Relaxed structures from a DFT study of P on S's site in free-standing monolayer WS2 (2H) under 4% biaxial tension

They can include metastable forms and reference structures, such as a clean host or a free molecule. Learned potentials proposed many of the starting structures, and made any amorphous part.

A slab (PS71W36, charge +2, net moment 1 μB), relaxed in r2SCAN+rVV10:
108
Lattice="19.7807 0 0 -9.8903 17.1306 0 0 0 19" pbc="T T F"
S 0.001 1.904 7.994
S 3.31 1.889 7.989
S 6.6 1.899 7.979
S 9.891 1.903 7.977
S 13.183 1.9 7.977
S 16.473 1.889 7.988
S -1.641 4.777 7.987
S 1.642 4.776 7.988
S 4.942 4.756 7.979
S 8.242 4.758 7.977
S 11.54 4.758 7.976
S 14.84 4.756 7.979
S -3.296 7.62 7.977
S 0 7.624 7.981
S 3.297 7.62 7.977
S 6.594 7.613 7.976
S 9.891 7.613 7.976
S 13.188 7.613 7.976
S -4.945 10.469 7.977
S -1.648 10.472 7.977
S 1.649 10.472 7.976
S 4.946 10.469 7.976
S 8.243 10.47 7.976
S 11.539 10.47 7.977
S -6.587 13.321 7.979
S -3.294 13.322 7.978
S 0 13.324 7.977
S 3.295 13.322 7.976
S 6.588 13.321 7.977
S 9.891 13.329 7.979
S -8.222 16.176 7.989
S -4.936 16.174 7.983
S -1.646 16.177 7.979
S 1.646 16.178 7.977
S 4.937 16.174 7.981
S 8.224 16.176 7.988
W 9.891 0 9.496
W 1.671 2.869 9.515
W 4.956 2.851 9.498
W 8.245 2.855 9.497
W 11.537 2.855 9.495
W 14.827 2.851 9.496
W 18.111 2.868 9.514
W -3.297 5.721 9.497
W 0 5.731 9.509
W 3.298 5.721 9.497
W 6.594 5.71 9.495
W 9.891 5.711 9.494
W 13.187 5.71 9.495
W -4.946 8.567 9.495
W -1.649 8.573 9.498
W 1.649 8.573 9.497
W 4.947 8.567 9.495
W 8.243 8.565 9.494
W 11.539 8.565 9.494
W -6.592 11.418 9.496
W -3.297 11.42 9.496
W 0.001 11.422 9.495
W 3.298 11.42 9.495
W 6.593 11.418 9.495
W 9.891 11.42 9.495
W -8.233 14.27 9.498
W -4.938 14.271 9.5
W -1.647 14.274 9.497
W 1.648 14.274 9.495
W 4.94 14.271 9.497
W 8.234 14.269 9.497
W -6.575 17.121 9.511
W -3.289 17.127 9.5
W 3.291 17.127 9.498
W 6.576 17.12 9.508
W 9.891 17.105 9.514
P 0 1.903 10.96
S 3.323 1.896 11.024
S 6.603 1.901 11.018
S 9.892 1.904 11.015
S 13.18 1.9 11.016
S 16.459 1.895 11.023
S -1.653 4.785 11.023
S 1.654 4.785 11.023
S 4.947 4.76 11.015
S 8.243 4.76 11.013
S 11.539 4.759 11.012
S 14.835 4.759 11.014
S -3.298 7.622 11.017
S 0.001 7.634 11.022
S 3.299 7.623 11.016
S 6.595 7.614 11.013
S 9.891 7.614 11.012
S 13.186 7.613 11.012
S -4.945 10.468 11.015
S -1.648 10.474 11.016
S 1.65 10.474 11.015
S 4.946 10.468 11.013
S 8.243 10.468 11.012
S 11.538 10.468 11.013
S -6.586 13.318 11.018
S -3.292 13.321 11.017
S 0.001 13.323 11.015
S 3.293 13.321 11.015
S 6.587 13.318 11.016
S 9.89 13.322 11.015
S -8.222 16.161 11.024
S -4.928 16.169 11.024
S -1.643 16.176 11.017
S 1.645 16.176 11.016
S 4.929 16.169 11.022
S 8.223 16.161 11.023

A slab (PS71W36, charge +1), relaxed in r2SCAN+rVV10:
108
Lattice="19.7807 0 0 -9.8903 17.1306 0 0 0 19" pbc="T T F"
S 0.002 1.904 7.967
S 3.306 1.89 7.982
S 6.601 1.898 7.975
S 9.892 1.9 7.972
S 13.183 1.898 7.973
S 16.479 1.89 7.981
S -1.638 4.772 7.982
S 1.641 4.772 7.982
S 4.945 4.757 7.974
S 8.243 4.758 7.972
S 11.539 4.758 7.971
S 14.838 4.758 7.973
S -3.294 7.622 7.974
S 0.001 7.626 7.977
S 3.297 7.621 7.974
S 6.594 7.614 7.972
S 9.892 7.614 7.972
S 13.189 7.615 7.972
S -4.941 10.471 7.972
S -1.646 10.475 7.973
S 1.648 10.474 7.973
S 4.944 10.47 7.972
S 8.242 10.469 7.972
S 11.541 10.47 7.972
S -6.584 13.321 7.975
S -3.29 13.322 7.974
S 0.001 13.324 7.973
S 3.292 13.322 7.973
S 6.587 13.321 7.974
S 9.892 13.326 7.973
S -8.224 16.179 7.982
S -4.934 16.173 7.978
S -1.644 16.175 7.974
S 1.645 16.175 7.973
S 4.936 16.173 7.976
S 8.228 16.179 7.981
W 0.001 0.005 9.497
W -1.642 2.852 9.498
W 1.645 2.853 9.498
W 4.952 2.851 9.49
W 8.247 2.854 9.493
W 11.537 2.853 9.491
W 14.832 2.85 9.488
W -3.294 5.717 9.489
W 0.001 5.729 9.5
W 3.296 5.717 9.49
W 6.593 5.709 9.491
W 9.892 5.71 9.491
W 13.19 5.709 9.49
W -4.944 8.569 9.492
W -1.647 8.574 9.494
W 1.65 8.574 9.494
W 4.947 8.569 9.492
W 8.243 8.566 9.492
W 11.541 8.566 9.491
W -6.589 11.419 9.493
W -3.293 11.422 9.494
W 0.001 11.424 9.495
W 3.295 11.422 9.494
W 6.592 11.418 9.492
W 9.891 11.423 9.491
W -8.234 14.274 9.49
W -4.936 14.271 9.495
W -1.644 14.274 9.495
W 1.647 14.273 9.494
W 4.939 14.271 9.494
W 8.236 14.274 9.489
W -6.576 17.121 9.501
W -3.288 17.126 9.496
W 0.001 17.128 9.494
W 3.29 17.126 9.493
W 6.578 17.121 9.498
P 0 1.904 11.033
S 3.307 1.901 11.01
S 6.601 1.902 11.012
S 9.892 1.902 11.013
S 13.183 1.901 11.01
S 16.476 1.9 11.009
S -1.649 4.768 11.009
S 1.651 4.768 11.01
S 4.945 4.758 11.008
S 8.243 4.759 11.011
S 11.541 4.759 11.01
S 14.838 4.758 11.006
S -3.296 7.619 11.011
S 0.001 7.631 11.016
S 3.299 7.62 11.011
S 6.595 7.614 11.011
S 9.892 7.614 11.011
S 13.189 7.613 11.01
S -4.943 10.469 11.014
S -1.647 10.475 11.016
S 1.65 10.474 11.015
S 4.945 10.469 11.013
S 8.243 10.469 11.011
S 11.54 10.469 11.011
S -6.588 13.32 11.011
S -3.29 13.321 11.016
S 0.002 13.324 11.016
S 3.293 13.321 11.015
S 6.59 13.32 11.011
S 9.891 13.326 11.007
S -8.234 16.173 11.01
S -4.929 16.171 11.018
S -1.642 16.176 11.016
S 1.645 16.176 11.015
S 4.932 16.171 11.016
S 8.236 16.174 11.009

A slab (PS71W36, charge +1, net moment 2 μB), relaxed in r2SCAN+rVV10:
108
Lattice="19.7807 0 0 -9.8903 17.1306 0 0 0 19" pbc="T T F"
S 0.001 1.903 7.988
S 3.309 1.888 7.985
S 6.599 1.899 7.977
S 9.891 1.903 7.976
S 13.183 1.899 7.975
S 16.473 1.888 7.984
S -1.641 4.776 7.983
S 1.641 4.775 7.984
S 4.941 4.755 7.977
S 8.241 4.757 7.976
S 11.54 4.757 7.975
S 14.84 4.756 7.976
S -3.296 7.619 7.975
S 0 7.623 7.978
S 3.296 7.619 7.975
S 6.593 7.612 7.975
S 9.891 7.613 7.975
S 13.188 7.613 7.975
S -4.945 10.469 7.976
S -1.649 10.471 7.976
S 1.649 10.471 7.975
S 4.946 10.468 7.975
S 8.243 10.47 7.975
S 11.539 10.47 7.976
S -6.587 13.321 7.977
S -3.295 13.322 7.977
S 0 13.324 7.976
S 3.295 13.322 7.975
S 6.588 13.321 7.975
S 9.891 13.329 7.977
S -8.223 16.176 7.985
S -4.936 16.174 7.981
S -1.646 16.177 7.978
S 1.646 16.177 7.976
S 4.937 16.173 7.978
S 8.224 16.176 7.984
W 9.891 0 9.497
W 1.667 2.866 9.511
W 4.954 2.851 9.497
W 8.244 2.854 9.497
W 11.538 2.854 9.495
W 14.828 2.851 9.495
W 18.114 2.867 9.51
W -3.297 5.719 9.495
W 0 5.729 9.506
W 3.298 5.719 9.496
W 6.594 5.71 9.495
W 9.89 5.71 9.494
W 13.187 5.71 9.494
W -4.945 8.566 9.495
W -1.649 8.572 9.497
W 1.649 8.572 9.497
W 4.946 8.566 9.495
W 8.243 8.564 9.494
W 11.538 8.565 9.494
W -6.592 11.419 9.497
W -3.297 11.42 9.497
W 0 11.421 9.496
W 3.298 11.419 9.495
W 6.593 11.419 9.495
W 9.89 11.42 9.495
W -8.234 14.27 9.497
W -4.939 14.271 9.5
W -1.647 14.274 9.497
W 1.647 14.274 9.496
W 4.94 14.271 9.497
W 8.235 14.27 9.496
W -6.577 17.121 9.509
W -3.29 17.127 9.5
W 3.291 17.127 9.498
W 6.577 17.121 9.507
W 9.891 17.108 9.511
P 0 1.903 10.971
S 3.319 1.896 11.024
S 6.6 1.901 11.02
S 9.891 1.904 11.016
S 13.182 1.9 11.018
S 16.463 1.896 11.023
S -1.652 4.781 11.023
S 1.652 4.782 11.023
S 4.945 4.759 11.016
S 8.242 4.759 11.014
S 11.539 4.759 11.014
S 14.836 4.758 11.015
S -3.297 7.62 11.018
S 0 7.631 11.022
S 3.298 7.62 11.017
S 6.594 7.613 11.014
S 9.891 7.613 11.013
S 13.187 7.613 11.013
S -4.945 10.467 11.016
S -1.648 10.472 11.017
S 1.649 10.472 11.016
S 4.946 10.468 11.015
S 8.243 10.468 11.014
S 11.538 10.468 11.014
S -6.588 13.319 11.02
S -3.293 13.321 11.019
S 0.001 13.323 11.016
S 3.294 13.321 11.017
S 6.588 13.319 11.018
S 9.89 13.323 11.016
S -8.224 16.164 11.024
S -4.93 16.17 11.025
S -1.644 16.176 11.018
S 1.645 16.176 11.017
S 4.93 16.169 11.023
S 8.224 16.163 11.023

A slab (PS71W36, net moment 1 μB), relaxed in r2SCAN+rVV10:
108
Lattice="19.7807 0 0 -9.8903 17.1306 0 0 0 19" pbc="T T F"
S 0.001 1.903 7.961
S 3.305 1.889 7.975
S 6.6 1.898 7.97
S 9.891 1.901 7.968
S 13.183 1.899 7.968
S 16.478 1.89 7.974
S -1.639 4.771 7.974
S 1.641 4.771 7.974
S 4.944 4.757 7.968
S 8.242 4.757 7.968
S 11.539 4.757 7.967
S 14.838 4.757 7.967
S -3.295 7.62 7.969
S 0.001 7.624 7.971
S 3.296 7.62 7.969
S 6.593 7.614 7.967
S 9.891 7.614 7.967
S 13.189 7.614 7.967
S -4.942 10.47 7.968
S -1.647 10.473 7.969
S 1.648 10.473 7.968
S 4.944 10.47 7.967
S 8.242 10.469 7.967
S 11.54 10.47 7.967
S -6.586 13.322 7.97
S -3.292 13.322 7.97
S 0 13.324 7.969
S 3.293 13.322 7.968
S 6.588 13.322 7.968
S 9.891 13.326 7.968
S -8.225 16.179 7.975
S -4.935 16.173 7.972
S -1.645 16.175 7.97
S 1.645 16.175 7.969
S 4.936 16.173 7.97
S 8.227 16.179 7.974
W 0.001 0.006 9.492
W -1.642 2.852 9.492
W 1.644 2.852 9.492
W 4.95 2.851 9.487
W 8.245 2.853 9.489
W 11.538 2.853 9.489
W 14.832 2.851 9.485
W -3.295 5.715 9.486
W 0.001 5.727 9.495
W 3.296 5.715 9.486
W 6.592 5.709 9.487
W 9.891 5.71 9.488
W 13.189 5.709 9.487
W -4.944 8.568 9.489
W -1.647 8.572 9.491
W 1.648 8.573 9.49
W 4.945 8.568 9.488
W 8.242 8.565 9.488
W 11.54 8.566 9.488
W -6.59 11.419 9.489
W -3.294 11.421 9.491
W 0.001 11.423 9.491
W 3.295 11.421 9.49
W 6.591 11.419 9.488
W 9.891 11.423 9.487
W -8.235 14.274 9.486
W -4.938 14.272 9.492
W -1.645 14.274 9.492
W 1.646 14.274 9.491
W 4.939 14.272 9.49
W 8.237 14.274 9.485
W -6.579 17.122 9.496
W -3.29 17.126 9.492
W 0.001 17.128 9.491
W 3.291 17.126 9.49
W 6.58 17.122 9.494
P 0 1.903 11.039
S 3.303 1.901 11.008
S 6.598 1.902 11.01
S 9.892 1.902 11.011
S 13.185 1.901 11.009
S 16.48 1.901 11.007
S -1.648 4.764 11.008
S 1.649 4.765 11.008
S 4.943 4.757 11.006
S 8.242 4.759 11.009
S 11.54 4.758 11.008
S 14.838 4.757 11.005
S -3.296 7.617 11.009
S 0.001 7.627 11.014
S 3.298 7.617 11.009
S 6.594 7.613 11.008
S 9.891 7.614 11.008
S 13.188 7.613 11.008
S -4.944 10.469 11.012
S -1.647 10.473 11.013
S 1.649 10.473 11.013
S 4.945 10.469 11.011
S 8.243 10.469 11.008
S 11.539 10.469 11.009
S -6.59 13.321 11.01
S -3.292 13.321 11.014
S 0.001 13.323 11.014
S 3.294 13.321 11.013
S 6.591 13.322 11.009
S 9.891 13.326 11.005
S -8.237 16.176 11.008
S -4.933 16.172 11.015
S -1.644 16.176 11.014
S 1.645 16.176 11.013
S 4.934 16.172 11.014
S 8.237 16.176 11.007

A slab (PS71W36, charge +1), relaxed in HSE06:
108
Lattice="19.7116 0 0 -9.8558 17.0708 0 0 0 19" pbc="T T F"
S 0 1.897 7.977
S 3.295 1.881 7.99
S 6.578 1.891 7.983
S 9.857 1.893 7.981
S 13.134 1.891 7.985
S 16.417 1.881 7.993
S 4.927 4.742 7.982
S 8.214 4.741 7.98
S 11.498 4.741 7.981
S 14.785 4.741 7.984
S -1.634 4.758 7.992
S 1.634 4.758 7.991
S -3.284 7.596 7.984
S 0 7.601 7.987
S 3.284 7.597 7.984
S 6.57 7.588 7.98
S 9.856 7.587 7.98
S 13.142 7.588 7.981
S -4.925 10.433 7.981
S -1.641 10.438 7.982
S 1.642 10.439 7.983
S 4.925 10.434 7.981
S 8.212 10.432 7.981
S 11.5 10.432 7.981
S -6.562 13.273 7.983
S -3.279 13.275 7.982
S 0 13.277 7.983
S 3.279 13.275 7.983
S 6.562 13.274 7.984
S 9.856 13.278 7.983
S -8.196 16.122 7.991
S -4.915 16.115 7.985
S -1.637 16.118 7.982
S 1.638 16.118 7.983
S 4.916 16.115 7.988
S 8.195 16.121 7.992
W 0.001 0.002 9.501
W -1.64 2.844 9.502
W 1.641 2.843 9.5
W 4.935 2.84 9.493
W 8.217 2.843 9.496
W 11.495 2.843 9.497
W 14.777 2.84 9.496
W -3.284 5.698 9.495
W 0 5.712 9.505
W 3.284 5.698 9.493
W 6.569 5.689 9.494
W 9.856 5.69 9.496
W 13.143 5.689 9.496
W -4.928 8.54 9.497
W -1.643 8.546 9.5
W 1.643 8.546 9.499
W 4.929 8.54 9.496
W 8.213 8.536 9.495
W 11.499 8.535 9.496
W -6.567 11.378 9.496
W -3.283 11.382 9.498
W 0 11.385 9.5
W 3.283 11.382 9.499
W 6.567 11.378 9.497
W 9.856 11.382 9.495
W -8.205 14.222 9.494
W -4.919 14.22 9.499
W -1.639 14.224 9.5
W 1.639 14.223 9.5
W 4.919 14.22 9.5
W 8.205 14.222 9.494
W -6.552 17.06 9.503
W -3.276 17.066 9.498
W 0 17.068 9.499
W 3.276 17.066 9.501
W 6.552 17.06 9.506
P 0 1.897 11.023
S 3.297 1.892 11.007
S 6.577 1.894 11.01
S 9.856 1.896 11.014
S 13.134 1.894 11.012
S 16.416 1.892 11.009
S 4.927 4.741 11.006
S 8.213 4.742 11.01
S 11.498 4.742 11.011
S 14.784 4.742 11.008
S -1.644 4.754 11.009
S 1.645 4.753 11.007
S -3.287 7.594 11.011
S 0 7.607 11.016
S 3.287 7.594 11.01
S 6.571 7.587 11.01
S 9.856 7.587 11.011
S 13.141 7.587 11.011
S -4.927 10.433 11.014
S -1.643 10.439 11.016
S 1.643 10.439 11.017
S 4.927 10.432 11.014
S 8.214 10.432 11.011
S 11.499 10.432 11.01
S -6.565 13.273 11.01
S -3.28 13.274 11.016
S 0 13.277 11.017
S 3.279 13.274 11.017
S 6.565 13.272 11.011
S 9.856 13.278 11.007
S -8.203 16.115 11.007
S -4.911 16.113 11.015
S -1.637 16.119 11.016
S 1.636 16.119 11.017
S 4.911 16.112 11.018
S 8.205 16.115 11.008

A slab (PS71W36, net moment 1 μB), relaxed in HSE06:
108
Lattice="19.7116 0 0 -9.8558 17.0708 0 0 0 19" pbc="T T F"
S 0 1.896 7.98
S 3.296 1.881 7.99
S 6.577 1.891 7.983
S 9.856 1.894 7.981
S 13.135 1.892 7.982
S 16.417 1.881 7.989
S 4.926 4.74 7.982
S 8.213 4.741 7.981
S 11.498 4.741 7.98
S 14.785 4.741 7.981
S -1.634 4.758 7.989
S 1.634 4.758 7.99
S -3.284 7.595 7.982
S 0 7.6 7.985
S 3.284 7.595 7.982
S 6.57 7.587 7.98
S 9.856 7.587 7.98
S 13.142 7.588 7.98
S -4.926 10.433 7.981
S -1.642 10.437 7.981
S 1.642 10.437 7.981
S 4.926 10.433 7.98
S 8.213 10.432 7.98
S 11.499 10.433 7.981
S -6.563 13.274 7.983
S -3.28 13.275 7.982
S 0 13.277 7.981
S 3.28 13.275 7.981
S 6.563 13.274 7.982
S 9.856 13.279 7.982
S -8.194 16.121 7.99
S -4.917 16.116 7.986
S -1.639 16.119 7.982
S 1.638 16.119 7.981
S 4.917 16.116 7.984
S 8.195 16.121 7.989
W -1.644 2.846 9.503
W 1.644 2.846 9.503
W 4.935 2.84 9.497
W 8.217 2.843 9.498
W 11.496 2.844 9.497
W 14.778 2.84 9.495
W -3.284 5.698 9.495
W 0 5.711 9.506
W 3.284 5.698 9.496
W 6.569 5.689 9.497
W 9.856 5.69 9.497
W 13.142 5.689 9.496
W -4.928 8.539 9.497
W -1.643 8.544 9.5
W 1.643 8.545 9.499
W 4.928 8.539 9.497
W 8.213 8.535 9.496
W 11.498 8.535 9.496
W -6.568 11.378 9.498
W -3.283 11.381 9.499
W 0 11.384 9.499
W 3.284 11.381 9.498
W 6.568 11.378 9.497
W 9.856 11.382 9.496
W -8.206 14.222 9.496
W -4.92 14.221 9.501
W -1.64 14.224 9.5
W 1.64 14.224 9.499
W 4.92 14.221 9.499
W 8.206 14.222 9.496
W -9.856 17.069 9.503
W -6.553 17.06 9.507
W -3.277 17.066 9.501
W 0 17.069 9.499
W 3.277 17.066 9.499
W 6.553 17.06 9.505
P -0.001 1.897 11.019
S 3.297 1.892 11.014
S 6.577 1.894 11.015
S 9.856 1.896 11.016
S 13.135 1.894 11.014
S 16.415 1.891 11.013
S 4.927 4.741 11.011
S 8.213 4.742 11.013
S 11.499 4.742 11.013
S 14.785 4.741 11.01
S -1.644 4.755 11.013
S 1.644 4.754 11.013
S -3.286 7.593 11.014
S 0 7.605 11.019
S 3.286 7.593 11.014
S 6.571 7.587 11.013
S 9.856 7.587 11.013
S 13.141 7.587 11.013
S -4.927 10.432 11.016
S -1.642 10.438 11.018
S 1.643 10.438 11.017
S 4.927 10.432 11.015
S 8.213 10.432 11.013
S 11.498 10.432 11.013
S -6.565 13.273 11.015
S -3.28 13.274 11.018
S 0 13.277 11.018
S 3.28 13.274 11.017
S 6.565 13.273 11.014
S 9.856 13.278 11.011
S -8.203 16.115 11.014
S -4.912 16.113 11.02
S -1.637 16.119 11.018
S 1.638 16.119 11.017
S 4.912 16.113 11.019
S 8.203 16.115 11.013

A slab (PS71W36, charge -1), relaxed in r2SCAN+rVV10:
108
Lattice="19.7807 0 0 -9.8903 17.1306 0 0 0 19" pbc="T T F"
S 0.001 1.903 7.941
S 3.301 1.892 7.953
S 6.596 1.898 7.955
S 9.891 1.9 7.956
S 13.186 1.898 7.954
S 16.481 1.891 7.952
S -1.64 4.768 7.952
S 1.64 4.767 7.953
S 4.943 4.757 7.951
S 8.242 4.756 7.955
S 11.54 4.756 7.954
S 14.838 4.757 7.951
S -3.293 7.617 7.954
S 0.001 7.619 7.956
S 3.294 7.617 7.955
S 6.592 7.614 7.954
S 9.891 7.613 7.954
S 13.19 7.614 7.954
S -4.942 10.47 7.956
S -1.646 10.471 7.958
S 1.648 10.471 7.958
S 4.943 10.47 7.956
S 8.241 10.47 7.954
S 11.541 10.47 7.954
S -6.587 13.324 7.954
S -3.293 13.323 7.958
S 0 13.323 7.959
S 3.294 13.323 7.958
S 6.589 13.324 7.954
S 9.891 13.327 7.951
S -8.23 16.181 7.953
S -4.939 16.176 7.956
S -1.646 16.176 7.958
S 1.647 16.176 7.958
S 4.94 16.175 7.956
S 8.229 16.181 7.953
W 0.001 0.012 9.471
W -1.637 2.849 9.47
W 1.638 2.849 9.472
W 4.946 2.852 9.471
W 8.243 2.852 9.477
W 11.54 2.852 9.477
W 14.836 2.852 9.471
W -3.294 5.712 9.471
W 0 5.718 9.478
W 3.295 5.711 9.471
W 6.592 5.708 9.474
W 9.891 5.709 9.475
W 13.19 5.708 9.474
W -4.942 8.566 9.477
W -1.646 8.568 9.479
W 1.647 8.568 9.479
W 4.943 8.566 9.477
W 8.242 8.566 9.475
W 11.54 8.566 9.475
W -6.591 11.421 9.477
W -3.295 11.421 9.48
W 0.001 11.422 9.481
W 3.296 11.421 9.48
W 6.592 11.421 9.477
W 9.891 11.423 9.474
W -8.238 14.277 9.471
W -4.941 14.275 9.479
W -1.646 14.274 9.481
W 1.647 14.274 9.481
W 4.942 14.274 9.479
W 8.24 14.276 9.471
W -6.586 17.126 9.478
W -3.294 17.127 9.479
W 0.001 17.128 9.48
W 3.295 17.127 9.479
W 6.586 17.126 9.478
S 3.291 1.904 10.995
S 6.592 1.903 10.998
S 9.891 1.903 11
S 13.191 1.902 10.998
S 16.492 1.905 10.994
S -1.646 4.752 10.994
S 1.646 4.752 10.995
S 4.941 4.755 10.992
S 8.241 4.758 10.996
S 11.541 4.758 10.996
S 14.841 4.756 10.992
S -3.295 7.611 10.998
S 0 7.617 11.002
S 3.296 7.611 10.998
S 6.593 7.612 10.996
S 9.891 7.613 10.996
S 13.189 7.612 10.996
S -4.944 10.468 11
S -1.648 10.47 11.002
S 1.649 10.469 11.002
S 4.945 10.468 11
S 8.243 10.47 10.996
S 11.539 10.47 10.996
S -6.594 13.326 10.998
S -3.295 13.323 11.003
S 0.001 13.323 11.004
S 3.296 13.323 11.002
S 6.595 13.326 10.998
S 9.891 13.329 10.992
S -8.246 16.184 10.994
S -4.942 16.177 11.002
S -1.647 16.178 11.003
S 1.648 16.178 11.002
S 4.942 16.177 11.002
S 8.246 16.184 10.994
P 0 1.902 11.059

A slab (PS71W36, charge -1), relaxed in HSE06:
108
Lattice="19.7116 0 0 -9.8558 17.0708 0 0 0 19" pbc="T T F"
S 0 1.897 7.945
S 3.291 1.884 7.958
S 6.573 1.892 7.962
S 9.856 1.894 7.964
S 13.139 1.893 7.96
S 16.421 1.884 7.956
S 4.927 4.741 7.958
S 8.213 4.74 7.963
S 11.499 4.74 7.962
S 14.785 4.741 7.958
S -1.635 4.753 7.956
S 1.635 4.753 7.957
S -3.283 7.591 7.961
S 0 7.593 7.962
S 3.283 7.591 7.961
S 6.569 7.587 7.962
S 9.856 7.587 7.963
S 13.143 7.588 7.962
S -4.925 10.434 7.964
S -1.642 10.435 7.965
S 1.642 10.435 7.965
S 4.926 10.433 7.963
S 8.212 10.433 7.962
S 11.5 10.433 7.963
S -6.565 13.277 7.962
S -3.282 13.277 7.966
S 0 13.277 7.966
S 3.282 13.277 7.964
S 6.566 13.277 7.96
S 9.857 13.279 7.958
S -8.199 16.124 7.957
S -4.922 16.119 7.963
S -1.641 16.12 7.966
S 1.64 16.12 7.965
S 4.922 16.119 7.961
S 8.2 16.123 7.956
W 0 0.01 9.467
W 9.856 -0.002 9.482
W -1.634 2.84 9.466
W 1.634 2.84 9.468
W 4.928 2.843 9.473
W 8.213 2.843 9.48
W 11.499 2.843 9.479
W 14.784 2.843 9.472
W -3.284 5.692 9.472
W 0 5.699 9.477
W 3.284 5.691 9.472
W 6.569 5.689 9.477
W 9.856 5.689 9.479
W 13.143 5.689 9.476
W -4.926 8.536 9.479
W -1.641 8.538 9.48
W 1.642 8.539 9.48
W 4.926 8.537 9.479
W 8.213 8.536 9.478
W 11.499 8.536 9.479
W -6.568 11.382 9.48
W -3.284 11.381 9.482
W 0 11.382 9.483
W 3.284 11.381 9.481
W 6.569 11.382 9.479
W 9.856 11.383 9.477
W -8.211 14.227 9.473
W -4.924 14.225 9.481
W -1.641 14.225 9.484
W 1.641 14.225 9.483
W 4.925 14.225 9.479
W 8.211 14.226 9.472
W -6.563 17.067 9.478
W -3.283 17.068 9.481
W 3.283 17.068 9.48
W 6.563 17.067 9.476
S 3.276 1.898 10.989
S 6.567 1.897 10.995
S 9.856 1.897 10.997
S 13.145 1.896 10.994
S 16.436 1.898 10.988
S -1.64 4.733 10.988
S 1.639 4.734 10.989
S 4.923 4.739 10.989
S 8.212 4.741 10.994
S 11.501 4.741 10.994
S 14.789 4.739 10.989
S -3.283 7.584 10.994
S 0 7.59 10.997
S 3.284 7.584 10.994
S 6.569 7.586 10.994
S 9.856 7.587 10.995
S 13.143 7.586 10.994
S -4.927 10.432 10.997
S -1.642 10.433 10.999
S 1.643 10.433 10.999
S 4.928 10.432 10.996
S 8.213 10.434 10.994
S 11.498 10.434 10.994
S -6.572 13.28 10.995
S -3.284 13.277 11
S 0.001 13.277 11.001
S 3.285 13.277 10.998
S 6.572 13.28 10.994
S 9.856 13.283 10.989
S -8.219 16.13 10.989
S -4.926 16.121 10.999
S -1.642 16.122 11
S 1.642 16.122 10.999
S 4.926 16.121 10.997
S 8.219 16.13 10.988
P 0 1.896 11.055

A slab (PS71W36, charge -2, net moment 1 μB), relaxed in r2SCAN+rVV10:
108
Lattice="19.7807 0 0 -9.8903 17.1306 0 0 0 19" pbc="T T F"
S 0.001 1.903 7.942
S 3.299 1.893 7.954
S 6.595 1.899 7.954
S 9.892 1.901 7.955
S 13.187 1.9 7.953
S 16.483 1.892 7.952
S -1.639 4.766 7.952
S 1.64 4.766 7.954
S 4.943 4.757 7.95
S 8.242 4.757 7.954
S 11.541 4.756 7.954
S 14.841 4.756 7.951
S -3.293 7.616 7.954
S 0.001 7.618 7.955
S 3.294 7.617 7.954
S 6.592 7.614 7.954
S 9.892 7.614 7.953
S 13.19 7.614 7.953
S -4.942 10.47 7.955
S -1.647 10.471 7.957
S 1.648 10.47 7.957
S 4.945 10.471 7.955
S 8.241 10.471 7.954
S 11.541 10.47 7.953
S -6.589 13.326 7.954
S -3.294 13.323 7.957
S 0.002 13.324 7.958
S 3.295 13.324 7.957
S 6.591 13.325 7.953
S 9.891 13.329 7.951
S -8.231 16.183 7.952
S -4.94 16.177 7.955
S -1.647 16.178 7.957
S 1.648 16.177 7.957
S 4.943 16.177 7.955
S 8.232 16.183 7.952
W 0.002 0.014 9.47
W 9.892 -0.001 9.475
W 13.187 -0.001 9.475
W -1.635 2.849 9.47
W 1.635 2.847 9.47
W 4.945 2.854 9.468
W 8.243 2.852 9.473
W 11.541 2.853 9.473
W 14.837 2.851 9.468
W -3.292 5.71 9.468
W -0.001 5.718 9.475
W 3.296 5.711 9.468
W 6.591 5.708 9.47
W 9.891 5.709 9.471
W 13.191 5.709 9.47
W -4.942 8.566 9.473
W -1.645 8.568 9.475
W 1.648 8.567 9.475
W 4.943 8.567 9.473
W 8.242 8.566 9.471
W 11.541 8.566 9.471
W -6.592 11.422 9.473
W -3.295 11.421 9.475
W 0.001 11.422 9.476
W 3.297 11.422 9.475
W 6.593 11.423 9.473
W 9.892 11.424 9.47
W -8.239 14.28 9.468
W -4.941 14.277 9.475
W -1.647 14.275 9.477
W 1.649 14.275 9.476
W 4.944 14.275 9.475
W 8.24 14.279 9.468
W -6.587 17.126 9.475
W -3.295 17.129 9.475
W 6.589 17.128 9.475
S 3.29 1.905 10.989
S 6.592 1.903 10.992
S 9.892 1.904 10.992
S 13.191 1.904 10.992
S 16.492 1.904 10.99
S -1.645 4.752 10.991
S 1.646 4.752 10.989
S 4.942 4.756 10.987
S 8.241 4.758 10.989
S 11.542 4.758 10.989
S 14.842 4.755 10.986
S -3.294 7.611 10.991
S 0.001 7.617 10.996
S 3.296 7.612 10.991
S 6.593 7.612 10.989
S 9.892 7.614 10.989
S 13.189 7.613 10.99
S -4.944 10.469 10.992
S -1.648 10.47 10.995
S 1.649 10.469 10.995
S 4.947 10.47 10.992
S 8.243 10.471 10.989
S 11.539 10.47 10.99
S -6.594 13.327 10.991
S -3.295 13.323 10.995
S 0.002 13.324 10.996
S 3.297 13.324 10.995
S 6.596 13.326 10.992
S 9.891 13.331 10.986
S -8.246 16.185 10.991
S -4.941 16.178 10.996
S -1.647 16.179 10.995
S 1.649 16.178 10.995
S 4.944 16.178 10.995
S 8.247 16.185 10.99
P 0.001 1.904 11.058
